Calculated properties

[r2SCAN] YZrIr2Al (space group I-4m2): formation energy from the elements = -0.93 eV/atom